First-principles data

Compound & Space group & Case & Theory & Result \\
\hline
Ag2BiAsSe4 & Imma & at 3 GPa & r2SCAN meta-GGA & maximum first-shell Ag–neighbour separation r_max 2.881 Å; ΔV/V0 -4.027 % \\
Pd₅Ag₂Cu₂Sn₃ & Imm2 & -1.2% [001] uniaxial strain & r2SCAN meta-GGA & maximum first-shell Ag–neighbour separation r_max 3.110 Å; average strain perpendicular to the loading direction 0.480 % \\
Mg₄La₂AuAg & Amm2 & +2.4% biaxial strain parallel to (010) & r2SCAN meta-GGA & maximum first-shell Ag–neighbour separation r_max 3.254 Å; out-of-plane strain normal to (010) -2.998 % \\
Ag₃P₁₁ & Cm & at 1.5 GPa & HSE06 hybrid DFT & maximum first-shell Ag–neighbour separation r_max 2.604 Å; ΔV/V0 -2.532 % \\
Ir₂AgRu₄ & Imm2 & - & r2SCAN meta-GGA & maximum first-shell Ag–neighbour separation r_max 2.851 Å \\
CoAg₂Ni₆Cu₆ & Fmm2 & at 4 GPa & DFT (PBEsol) & maximum first-shell Ag–neighbour separation r_max 2.681 Å; ΔV/V0 -2.095 % \\
Ag₅Sn₂ & P1̄ & +0.8% biaxial strain parallel to (010) & r2SCAN meta-GGA & maximum first-shell Ag–neighbour separation r_max 3.193 Å; out-of-plane strain normal to (010) -1.013 % \\
Au₃Ag₂Zn & Cmmm & -0.5% [100] uniaxial strain & r2SCAN meta-GGA & maximum first-shell Ag–neighbour separation r_max 2.992 Å; average strain perpendicular to the loading direction 0.238 % \\
Ag₇Zn₃ & C2/m & -1% biaxial strain parallel to (001) & r2SCAN meta-GGA & maximum first-shell Ag–neighbour separation r_max 2.942 Å; out-of-plane strain normal to (001) 1.387 % \\
Ni₄AgPdSn₈ & C2/m & -3% biaxial strain parallel to (001) & r2SCAN meta-GGA & maximum first-shell Ag–neighbour separation r_max 2.867 Å; out-of-plane strain normal to (001) 3.038 % \\
Ag2Te2O7 & Imma & +0.75% biaxial strain in the (001) plane & r2SCAN meta-GGA & maximum first-shell Ag–neighbour separation r_max 2.782 Å; out-of-plane strain normal to (001) -0.807 % \\
La₂Pt₃Ag₃ & Amm2 & +3.6% biaxial strain parallel to (001) & r2SCAN meta-GGA & maximum first-shell Ag–neighbour separation r_max 3.432 Å; out-of-plane strain normal to (001) -5.632 % \\